Relaxed structures from a DFT study of interstitial Co at the coherent twin boundary on (111) in Ge (Fd-3m)

They can include metastable forms and reference structures, such as a clean host or a free molecule. Learned potentials proposed many of the starting structures, and made any amorphous part.

A guest at one site (CoGe240, charge +1, net moment 2 μB), relaxed in r2SCAN:
241
Lattice="12.042 -6.9525 0 0 13.9049 0 0 0 32.7976" pbc="T T T"
Ge 6.022 -3.476 2.44
Ge 10.035 -3.476 2.44
Ge 0 0 2.44
Ge 4.015 0 2.44
Ge 8.028 0 2.44
Ge 2.007 3.477 2.44
Ge 6.022 3.477 2.44
Ge 10.035 3.476 2.44
Ge 0.001 6.953 2.44
Ge 4.014 6.953 2.44
Ge 8.028 6.952 2.44
Ge 2.007 10.428 2.44
Ge 8.029 -4.635 3.255
Ge 2.008 -1.159 3.253
Ge 6.022 -1.158 3.256
Ge 10.036 -1.158 3.255
Ge 0.001 2.318 3.253
Ge 4.015 2.318 3.253
Ge 8.029 2.318 3.255
Ge 2.008 5.794 3.256
Ge 6.022 5.794 3.255
Ge 10.036 5.794 3.256
Ge 0.001 9.271 3.255
Ge 4.015 9.271 3.255
Ge 8.027 -4.636 5.709
Ge 12.04 -4.634 5.707
Ge 6.021 -1.159 5.711
Ge 10.035 -1.158 5.709
Ge 4.015 2.318 5.707
Ge 8.028 2.317 5.709
Ge 2.007 5.794 5.711
Ge 6.02 5.794 5.709
Ge 10.035 5.794 5.711
Ge -0.001 9.27 5.709
Ge 4.014 9.27 5.709
Ge 2.007 12.744 5.707
Ge 10.036 -5.793 6.529
Ge 4.014 -2.317 6.529
Ge 8.03 -2.318 6.527
Ge 2.008 1.159 6.519
Ge 6.021 1.16 6.529
Ge 10.036 1.159 6.53
Ge 0 4.635 6.529
Ge 4.015 4.635 6.529
Ge 8.028 4.635 6.527
Ge 2.008 8.113 6.527
Ge 6.022 8.112 6.53
Ge 0.001 11.588 6.529
Ge 10.034 -5.791 9.008
Ge 8.032 -2.319 9.004
Ge 12.039 -2.316 9.007
Ge 2.008 1.16 8.995
Ge 6.024 1.162 9.008
Ge 10.036 1.159 9.008
Ge 4.018 4.636 9.008
Ge 8.025 4.633 9.004
Ge 2.007 8.116 9.004
Ge 6.022 8.112 9.008
Ge 0.002 11.585 9.008
Ge 4.013 11.585 9.008
Ge 8.027 -4.634 9.831
Ge 2.007 -1.151 9.82
Ge 6.022 -1.159 9.816
Ge 10.034 -1.158 9.831
Ge 0.006 2.314 9.82
Ge 4.007 2.314 9.82
Ge 8.029 2.318 9.831
Ge 2.007 5.795 9.816
Ge 6.022 5.795 9.831
Ge 10.034 5.793 9.816
Ge 0 9.269 9.831
Ge 4.014 9.269 9.831
Ge 8.032 -4.636 12.284
Ge 12.028 -4.626 12.277
Ge 6.071 -1.186 12.267
Ge 10.039 -1.16 12.284
Ge 4.029 2.327 12.277
Ge 8.026 2.316 12.284
Ge 6.018 5.793 12.284
Ge 9.987 5.766 12.268
Ge 2.008 5.852 12.267
Ge 0 9.274 12.284
Ge 4.015 9.274 12.284
Ge 2.008 12.731 12.277
Ge 10.027 -3.471 13.123
Ge 4.064 -0.029 13.091
Ge 8.04 0.005 13.117
Ge 12.031 0.009 13.117
Ge 2.007 3.535 13.091
Ge 6.029 3.481 13.123
Ge 10.033 3.464 13.117
Ge 11.993 6.924 13.091
Ge 4.024 6.961 13.117
Ge 8.016 6.958 13.117
Ge 2.007 10.42 13.123
Ge 6.023 10.416 13.117
Co 2.009 1.161 13.939
Ge 6.021 -3.476 15.573
Ge 10.025 -3.469 15.574
Ge 4.031 -0.009 15.581
Ge 8.029 0.001 15.573
Ge 2.008 3.495 15.582
Ge 6.033 3.483 15.574
Ge 10.036 3.476 15.572
Ge 12.028 6.945 15.581
Ge 0 6.953 15.572
Ge 4.016 6.953 15.573
Ge 8.029 6.954 15.572
Ge 2.008 10.417 15.574
Ge 10.027 -5.78 16.393
Ge 8.02 -2.313 16.398
Ge 12.026 -2.316 16.394
Ge 6.03 1.173 16.394
Ge 10.035 1.159 16.396
Ge 4.03 4.636 16.394
Ge 8.036 4.64 16.398
Ge 2.007 8.102 16.398
Ge 6.021 8.111 16.397
Ge 0.008 11.574 16.393
Ge 4.007 11.573 16.394
Ge 2.008 1.159 16.455
Ge 4.018 -2.319 18.851
Ge 8.029 -2.318 18.853
Ge 2.007 1.159 18.913
Ge 6.024 1.157 18.851
Ge 10.035 1.159 18.852
Ge 0.001 4.639 18.851
Ge 4.014 4.639 18.851
Ge 8.028 4.635 18.853
Ge 12.039 4.634 18.851
Ge 2.007 8.112 18.853
Ge 6.021 8.111 18.852
Ge 10.033 8.109 18.851
Ge 8.026 -4.635 19.669
Ge 12.028 -4.627 19.676
Ge 6.022 -1.16 19.67
Ge 10.034 -1.158 19.669
Ge 4.028 2.326 19.676
Ge 8.029 2.318 19.669
Ge 2.007 5.795 19.67
Ge 6.022 5.795 19.669
Ge 10.034 5.793 19.67
Ge -0.001 9.268 19.669
Ge 4.014 9.268 19.669
Ge 2.007 12.73 19.676
Ge 8.029 -4.635 22.123
Ge 2.008 -1.16 22.13
Ge 6.022 -1.158 22.124
Ge 10.037 -1.158 22.124
Ge 0 2.319 22.13
Ge 4.017 2.319 22.13
Ge 8.029 2.318 22.123
Ge 2.008 5.794 22.124
Ge 6.022 5.794 22.123
Ge 10.036 5.794 22.124
Ge 0.001 9.271 22.123
Ge 4.015 9.271 22.123
Ge 6.021 -3.477 22.943
Ge 10.033 -3.475 22.946
Ge -0.001 -0.001 22.945
Ge 4.015 -0.001 22.945
Ge 8.029 0 22.943
Ge 2.007 3.477 22.945
Ge 6.023 3.477 22.946
Ge 10.035 3.476 22.943
Ge 0 6.953 22.943
Ge 4.014 6.953 22.943
Ge 8.028 6.952 22.943
Ge 2.007 10.426 22.946
Ge 6.021 -3.476 25.421
Ge 10.035 -3.476 25.423
Ge 0 0 25.422
Ge 4.014 0 25.422
Ge 8.028 0 25.421
Ge 2.007 3.476 25.422
Ge 6.022 3.477 25.423
Ge 10.035 3.476 25.421
Ge 0 6.952 25.421
Ge 4.014 6.952 25.421
Ge 8.028 6.952 25.421
Ge 2.007 10.428 25.423
Ge 8.029 -4.635 26.241
Ge 2.008 -1.159 26.241
Ge 6.023 -1.159 26.24
Ge 10.036 -1.158 26.241
Ge 0.001 2.318 26.241
Ge 4.015 2.318 26.241
Ge 8.03 2.318 26.241
Ge 2.008 5.795 26.24
Ge 6.022 5.795 26.241
Ge 10.036 5.794 26.24
Ge 0.001 9.27 26.241
Ge 4.016 9.27 26.241
Ge 8.028 -4.635 28.695
Ge 2.007 -1.159 28.695
Ge 6.021 -1.159 28.694
Ge 10.035 -1.159 28.695
Ge 0 2.317 28.695
Ge 4.014 2.317 28.695
Ge 8.028 2.317 28.695
Ge 2.007 5.794 28.694
Ge 6.021 5.794 28.695
Ge 10.035 5.793 28.694
Ge 0 9.269 28.695
Ge 4.014 9.269 28.695
Ge 10.035 -5.794 29.509
Ge 4.015 -2.318 29.509
Ge 8.029 -2.317 29.509
Ge 2.008 1.159 29.509
Ge 6.022 1.159 29.509
Ge 10.036 1.159 29.51
Ge 0.001 4.635 29.509
Ge 4.015 4.635 29.509
Ge 8.029 4.635 29.509
Ge 2.008 8.111 29.509
Ge 6.022 8.111 29.51
Ge 0 11.587 29.509
Ge 10.035 -5.794 31.966
Ge 4.014 -2.318 31.966
Ge 8.028 -2.318 31.965
Ge 2.007 1.159 31.966
Ge 6.021 1.159 31.966
Ge 10.035 1.159 31.966
Ge 0 4.635 31.966
Ge 4.014 4.635 31.966
Ge 8.028 4.635 31.965
Ge 2.007 8.111 31.965
Ge 6.021 8.111 31.966
Ge 0 11.587 31.966
Ge 6.022 -3.476 32.782
Ge 10.036 -3.476 32.781
Ge 0.001 0 32.781
Ge 4.015 0 32.781
Ge 8.029 0 32.782
Ge 2.008 3.477 32.781
Ge 6.022 3.477 32.781
Ge 10.036 3.477 32.782
Ge 0.001 6.953 32.782
Ge 4.015 6.953 32.782
Ge 8.029 6.953 32.782
Ge 2.008 10.429 32.781

A guest at one site (CoGe240, charge +1, net moment 2 μB), relaxed in r2SCAN:
241
Lattice="12.042 -6.9525 0 0 13.9049 0 0 0 32.7976" pbc="T T T"
Ge 6.022 -3.477 2.441
Ge 10.036 -3.477 2.441
Ge 0.001 -0.001 2.44
Ge 4.015 0 2.442
Ge 8.029 -0.001 2.44
Ge 2.008 3.476 2.441
Ge 6.022 3.475 2.441
Ge 10.036 3.475 2.441
Ge 0.001 6.952 2.441
Ge 4.015 6.951 2.44
Ge 8.029 6.952 2.441
Ge 2.008 10.428 2.441
Ge 8.029 -4.635 3.253
Ge 2.009 -1.159 3.255
Ge 6.023 -1.159 3.255
Ge 10.037 -1.159 3.253
Ge 0.002 2.316 3.255
Ge 4.016 2.317 3.255
Ge 8.03 2.316 3.255
Ge 2.009 5.793 3.255
Ge 6.022 5.793 3.255
Ge 10.037 5.793 3.253
Ge 0.002 9.27 3.253
Ge 4.016 9.269 3.254
Ge 6.022 -1.161 5.709
Ge 10.036 -1.161 5.705
Ge 0.001 2.314 5.709
Ge 4.015 2.316 5.708
Ge 8.029 2.314 5.709
Ge 2.008 5.792 5.708
Ge 6.021 5.792 5.708
Ge 10.036 5.791 5.706
Ge 0.001 9.268 5.706
Ge 4.015 9.267 5.707
Ge 8.028 9.268 5.706
Ge 2.007 12.744 5.709
Ge 8.031 -2.32 6.524
Ge 2.01 1.157 6.528
Ge 6.021 1.157 6.528
Ge 10.039 1.156 6.524
Ge 0.002 4.633 6.523
Ge 4.016 4.633 6.528
Ge 8.03 4.633 6.523
Ge 2.008 8.111 6.527
Ge 6.023 8.11 6.527
Ge 10.034 8.109 6.524
Ge 0 11.585 6.525
Ge 4.016 11.584 6.523
Ge 8.034 -2.322 9
Ge 2.009 1.156 9.005
Ge 6.022 1.156 9.005
Ge 10.042 1.154 8.999
Ge 0.002 4.631 8.998
Ge 4.016 4.635 9.006
Ge 8.03 4.631 8.998
Ge 2.007 8.111 9.003
Ge 6.024 8.111 9.004
Ge 10.031 8.106 9
Ge -0.001 11.584 9.001
Ge 4.016 11.581 8.999
Ge 8.029 -4.637 9.828
Ge 12.038 -4.641 9.813
Ge 6.023 -1.166 9.813
Ge 10.039 -1.163 9.82
Ge 4.014 2.318 9.828
Ge 8.034 2.312 9.812
Ge 2.005 5.793 9.819
Ge 6.026 5.792 9.82
Ge 10.033 5.789 9.821
Ge 0.001 9.268 9.828
Ge 4.015 9.265 9.824
Ge 2.008 12.739 9.815
Ge 8.031 -4.637 12.284
Ge 12.031 -4.64 12.262
Ge 6.029 -1.175 12.263
Ge 10.044 -1.166 12.273
Ge 4.016 2.315 12.288
Ge 8.045 2.313 12.261
Ge 2.002 5.796 12.271
Ge 6.031 5.796 12.272
Ge 10.033 5.788 12.274
Ge 0.001 9.268 12.284
Ge 4.016 9.267 12.278
Ge 2.005 12.731 12.266
Ge 10.036 -3.478 13.103
Ge 4.018 -0.018 13.068
Ge 8.031 -0.006 13.07
Ge 12.041 -0.001 13.103
Ge 1.989 3.476 13.076
Ge 6.042 3.473 13.075
Ge 10.037 3.475 13.103
Ge 4.016 6.943 13.08
Ge 8.033 6.952 13.103
Ge 2.01 10.421 13.102
Ge 6.021 10.421 13.103
Ge 0.002 13.899 13.073
Ge 8.077 -0.052 15.52
Ge 4.029 -0.039 15.522
Ge 1.882 3.496 15.53
Ge 6.137 3.475 15.53
Ge 12.011 6.904 15.524
Ge 4.02 6.96 15.532
Ge 10.042 -3.481 15.562
Ge 10.023 3.475 15.562
Ge 0 6.98 15.561
Ge 8.033 6.979 15.561
Ge 2.011 10.427 15.56
Ge 6.014 10.431 15.56
Co 4.014 2.316 15.978
Ge 10.049 -5.792 16.392
Ge 8.03 -2.344 16.393
Ge 11.995 -2.265 16.434
Ge 6.147 1.14 16.424
Ge 1.892 1.161 16.424
Ge 10.03 1.165 16.392
Ge 12.039 4.609 16.393
Ge 4 4.673 16.431
Ge 8.061 4.684 16.43
Ge 2.016 8.109 16.394
Ge 6.019 8.114 16.394
Ge 4.01 11.58 16.422
Ge 10.035 -5.792 18.851
Ge 4.014 -2.307 18.874
Ge 8.031 -2.316 18.851
Ge 1.988 1.162 18.879
Ge 6.041 1.16 18.878
Ge 10.035 1.161 18.851
Ge -0.001 4.642 18.884
Ge 8.027 4.641 18.881
Ge 12.039 4.636 18.851
Ge 4.012 4.653 18.886
Ge 2.009 8.119 18.851
Ge 6.02 8.119 18.851
Ge 8.028 -4.632 19.67
Ge 12.027 -4.63 19.693
Ge 6.028 -1.161 19.683
Ge 10.028 -1.151 19.681
Ge 4.014 2.321 19.666
Ge 8.04 2.323 19.692
Ge 2.001 5.81 19.69
Ge 6.025 5.81 19.688
Ge 10.039 5.8 19.68
Ge -0.001 9.273 19.67
Ge 4.014 9.273 19.676
Ge 1.998 12.745 19.682
Ge 8.029 -4.633 22.126
Ge 12.038 -4.629 22.142
Ge 2.004 -1.156 22.134
Ge 6.025 -1.157 22.135
Ge 10.032 -1.153 22.134
Ge 4.016 2.318 22.126
Ge 8.034 2.324 22.141
Ge 2.007 5.801 22.141
Ge 6.022 5.801 22.139
Ge 10.038 5.799 22.133
Ge 0.001 9.272 22.126
Ge 4.015 9.275 22.13
Ge 4.014 0 22.948
Ge 2.008 3.479 22.949
Ge 6.021 3.48 22.949
Ge 2.006 10.43 22.95
Ge 6.023 -3.476 22.95
Ge 10.03 -3.471 22.955
Ge -0.001 0.004 22.956
Ge 8.028 0.005 22.956
Ge 12.038 0.005 22.954
Ge 10.041 3.482 22.954
Ge 4.014 6.959 22.955
Ge 8.031 6.957 22.952
Ge 6.022 -3.475 25.427
Ge 10.033 -3.473 25.43
Ge 0 0.002 25.431
Ge 4.014 0.002 25.425
Ge 8.028 0.003 25.431
Ge 12.041 0.003 25.43
Ge 2.008 3.478 25.426
Ge 6.02 3.478 25.426
Ge 10.037 3.479 25.43
Ge 4.014 6.956 25.43
Ge 8.029 6.955 25.429
Ge 2.007 10.43 25.427
Ge 8.029 -4.633 26.248
Ge 2.009 -1.157 26.245
Ge 6.021 -1.157 26.245
Ge 10.036 -1.156 26.249
Ge 0.001 2.321 26.245
Ge 4.015 2.319 26.245
Ge 8.029 2.321 26.245
Ge 2.008 5.796 26.245
Ge 6.023 5.796 26.245
Ge 10.036 5.796 26.248
Ge 0.002 9.273 26.248
Ge 4.015 9.274 26.247
Ge 8.028 -4.634 28.701
Ge 2.007 -1.158 28.699
Ge 6.021 -1.158 28.699
Ge 10.035 -1.158 28.701
Ge 0 2.319 28.699
Ge 4.014 2.318 28.699
Ge 8.028 2.319 28.699
Ge 2.007 5.794 28.699
Ge 6.021 5.794 28.699
Ge 10.035 5.795 28.701
Ge 0 9.271 28.701
Ge 4.014 9.272 28.7
Ge 10.036 -5.792 29.513
Ge 4.015 -2.316 29.514
Ge 8.028 -2.316 29.513
Ge 2.008 1.16 29.512
Ge 6.022 1.16 29.512
Ge 10.036 1.16 29.513
Ge 0.001 4.636 29.514
Ge 4.015 4.636 29.512
Ge 8.029 4.636 29.514
Ge 2.008 8.112 29.513
Ge 6.021 8.112 29.513
Ge 0.001 11.589 29.513
Ge 10.036 -5.794 31.969
Ge 4.015 -2.317 31.969
Ge 8.028 -2.317 31.969
Ge 2.008 1.159 31.968
Ge 6.021 1.159 31.968
Ge 10.035 1.159 31.969
Ge 0.001 4.635 31.969
Ge 4.015 4.635 31.968
Ge 8.028 4.635 31.969
Ge 2.008 8.111 31.968
Ge 6.021 8.111 31.969
Ge 0.001 11.588 31.969
Ge 6.022 -3.476 32.783
Ge 10.036 -3.476 32.783
Ge 0.002 0 32.783
Ge 4.015 0.001 32.783
Ge 8.029 0 32.783
Ge 2.008 3.477 32.783
Ge 6.022 3.477 32.783
Ge 10.036 3.477 32.783
Ge 0.001 6.953 32.783
Ge 4.015 6.952 32.783
Ge 8.029 6.953 32.783
Ge 2.009 10.429 32.783

A guest at one site (CoGe240, charge +1, net moment 2 μB), relaxed in r2SCAN:
241
Lattice="12.042 -6.9525 0 0 13.9049 0 0 0 32.7976" pbc="T T T"
Ge 6.017 -3.473 2.436
Ge 9.985 -3.447 2.418
Ge 4.029 -0.007 2.429
Ge 8.026 0.003 2.436
Ge 2.007 3.494 2.429
Ge 6.07 3.505 2.418
Ge 10.039 3.479 2.436
Ge 0 6.949 2.436
Ge 12.029 6.946 2.43
Ge 4.015 6.95 2.436
Ge 8.031 6.956 2.436
Ge 2.006 10.373 2.418
Ge 11.992 -4.603 3.243
Ge 4.065 2.348 3.242
Ge 2.009 12.689 3.243
Ge 6.031 -1.162 3.275
Ge 10.034 -1.145 3.268
Ge 8.042 2.314 3.268
Ge 12.032 2.31 3.268
Ge 2.008 5.805 3.275
Ge 6.024 5.808 3.268
Ge 10.029 5.791 3.275
Ge 4.025 9.264 3.268
Ge 8.016 9.267 3.268
Co 2.007 1.16 4.085
Ge 8.027 -4.634 5.721
Ge 12.026 -4.625 5.729
Ge 6.031 -1.164 5.723
Ge 10.035 -1.158 5.721
Ge 4.03 2.327 5.729
Ge 8.029 2.318 5.721
Ge 2.007 5.806 5.723
Ge 6.021 5.795 5.721
Ge 10.024 5.788 5.722
Ge -0.001 9.27 5.721
Ge 4.014 9.27 5.721
Ge 2.007 12.728 5.729
Ge 4.03 -2.317 6.546
Ge 6.03 1.147 6.546
Ge 10.036 1.16 6.548
Ge 12.027 4.636 6.546
Ge 0.008 4.65 6.546
Ge 4.007 4.65 6.546
Ge 6.022 8.112 6.548
Ge 10.027 8.099 6.546
Ge 8.036 -2.32 6.551
Ge 2.008 1.16 6.606
Ge 8.021 4.632 6.551
Ge 2.008 8.121 6.551
Ge 4.019 -2.318 9.024
Ge 8.03 -2.317 9.027
Ge 6.025 1.157 9.024
Ge 10.035 1.159 9.025
Ge 0.001 4.64 9.024
Ge 4.014 4.64 9.024
Ge 8.027 4.635 9.027
Ge 12.038 4.634 9.024
Ge 2.007 8.113 9.027
Ge 6.021 8.112 9.025
Ge 10.032 8.109 9.024
Ge 2.007 1.159 9.089
Ge 8.026 -4.635 9.847
Ge 6.022 -1.159 9.848
Ge 10.034 -1.157 9.847
Ge 8.029 2.318 9.846
Ge 12.041 2.317 9.846
Ge 2.007 5.796 9.848
Ge 6.021 5.795 9.846
Ge 10.033 5.793 9.848
Ge 4.014 9.269 9.847
Ge 12.027 -4.626 9.853
Ge 4.028 2.326 9.852
Ge 2.007 12.729 9.853
Ge 8.029 -4.635 12.301
Ge 12.041 -4.633 12.308
Ge 2.008 -1.16 12.308
Ge 6.023 -1.159 12.302
Ge 10.036 -1.158 12.301
Ge 4.017 2.319 12.308
Ge 8.029 2.317 12.301
Ge 2.008 5.796 12.302
Ge 6.021 5.795 12.301
Ge 10.035 5.794 12.302
Ge 0 9.271 12.301
Ge 4.015 9.271 12.301
Ge 12.041 -6.953 13.118
Ge 6.022 -3.477 13.117
Ge 10.032 -3.474 13.12
Ge 4.015 0 13.118
Ge 8.029 0 13.117
Ge 2.007 3.478 13.118
Ge 6.024 3.478 13.119
Ge 10.035 3.476 13.117
Ge 0 6.953 13.117
Ge 4.014 6.953 13.117
Ge 8.027 6.953 13.117
Ge 2.007 10.426 13.12
Ge 6.022 -3.476 15.574
Ge 10.035 -3.475 15.576
Ge 0.001 0.001 15.575
Ge 4.014 0.001 15.575
Ge 8.029 0 15.574
Ge 2.008 3.477 15.575
Ge 6.022 3.477 15.576
Ge 10.035 3.477 15.574
Ge 0 6.953 15.574
Ge 4.015 6.953 15.574
Ge 8.028 6.953 15.574
Ge 2.008 10.429 15.576
Ge 10.034 -5.794 16.39
Ge 4.014 -2.318 16.39
Ge 8.027 -2.317 16.391
Ge 2.007 1.159 16.39
Ge 6.021 1.159 16.39
Ge 10.035 1.159 16.39
Ge 0 4.636 16.39
Ge 4.014 4.636 16.39
Ge 8.028 4.635 16.39
Ge 2.007 8.111 16.39
Ge 6.021 8.111 16.39
Ge -0.001 11.587 16.39
Ge 10.035 -5.793 18.846
Ge 4.014 -2.317 18.846
Ge 8.028 -2.317 18.847
Ge 2.007 1.159 18.847
Ge 6.021 1.159 18.846
Ge 10.035 1.159 18.846
Ge 0 4.636 18.846
Ge 4.014 4.636 18.846
Ge 8.028 4.636 18.847
Ge 2.007 8.112 18.847
Ge 6.021 8.112 18.846
Ge 0 11.588 18.846
Ge 8.028 -4.635 19.661
Ge 2.007 -1.159 19.661
Ge 6.02 -1.159 19.662
Ge 10.035 -1.159 19.661
Ge -0.001 2.318 19.661
Ge 4.014 2.318 19.661
Ge 8.028 2.318 19.661
Ge 2.007 5.794 19.662
Ge 6.021 5.794 19.661
Ge 10.035 5.794 19.662
Ge 0 9.27 19.661
Ge 4.014 9.27 19.661
Ge 8.029 -4.634 22.115
Ge 2.008 -1.158 22.115
Ge 6.022 -1.158 22.115
Ge 10.036 -1.158 22.115
Ge 0.001 2.318 22.115
Ge 4.015 2.319 22.115
Ge 8.029 2.318 22.115
Ge 2.008 5.795 22.115
Ge 6.022 5.795 22.115
Ge 10.036 5.795 22.115
Ge 0.001 9.271 22.115
Ge 4.015 9.271 22.115
Ge 6.021 -3.476 22.934
Ge 10.035 -3.476 22.934
Ge 0 0 22.934
Ge 4.014 0.001 22.933
Ge 8.028 0 22.934
Ge 2.007 3.477 22.933
Ge 6.021 3.477 22.934
Ge 10.035 3.476 22.934
Ge 0 6.953 22.934
Ge 4.014 6.953 22.934
Ge 8.028 6.953 22.934
Ge 2.007 10.429 22.934
Ge 6.021 -3.476 25.411
Ge 10.034 -3.475 25.411
Ge 0 0.001 25.411
Ge 4.014 0.001 25.41
Ge 8.028 0.001 25.411
Ge 2.007 3.477 25.41
Ge 6.021 3.477 25.411
Ge 10.035 3.476 25.411
Ge 0 6.953 25.411
Ge 4.014 6.953 25.411
Ge 8.028 6.953 25.411
Ge 2.007 10.429 25.411
Ge 8.029 -4.634 26.231
Ge 2.008 -1.158 26.229
Ge 6.022 -1.158 26.229
Ge 10.036 -1.158 26.231
Ge 0.001 2.319 26.229
Ge 4.015 2.319 26.229
Ge 8.029 2.318 26.231
Ge 2.008 5.795 26.229
Ge 6.021 5.795 26.231
Ge 10.036 5.795 26.229
Ge 0.001 9.271 26.231
Ge 4.015 9.271 26.231
Ge 8.028 -4.635 28.685
Ge 12.04 -4.633 28.683
Ge 2.007 -1.16 28.683
Ge 6.02 -1.158 28.682
Ge 10.035 -1.158 28.685
Ge 4.015 2.319 28.683
Ge 8.028 2.318 28.685
Ge 2.006 5.794 28.682
Ge 6.02 5.795 28.685
Ge 10.035 5.794 28.682
Ge -0.001 9.271 28.685
Ge 4.014 9.271 28.685
Ge 10.036 -5.794 29.499
Ge 4.015 -2.316 29.5
Ge 8.027 -2.316 29.498
Ge 2.007 1.16 29.491
Ge 6.021 1.159 29.499
Ge 10.036 1.16 29.502
Ge 0.001 4.636 29.5
Ge 4.013 4.636 29.499
Ge 8.029 4.636 29.498
Ge 2.007 8.111 29.498
Ge 6.021 8.112 29.502
Ge 0 11.59 29.5
Ge 2.007 1.16 31.946
Ge 4.017 -2.317 31.957
Ge 8.024 -2.314 31.954
Ge 6.023 1.157 31.957
Ge 10.035 1.16 31.958
Ge 0.001 4.639 31.957
Ge 4.013 4.639 31.957
Ge 8.032 4.638 31.954
Ge 12.039 4.636 31.957
Ge 2.007 8.108 31.954
Ge 6.021 8.112 31.958
Ge 10.033 8.11 31.957
Ge 6.023 -3.475 32.778
Ge 10.035 -3.474 32.762
Ge 0.007 0.005 32.767
Ge 4.008 0.005 32.766
Ge 8.03 0.001 32.778
Ge 2.008 3.47 32.766
Ge 6.023 3.478 32.761
Ge 10.035 3.477 32.777
Ge 0.001 6.955 32.778
Ge 4.015 6.955 32.778
Ge 8.028 6.954 32.777
Ge 2.008 10.429 32.762
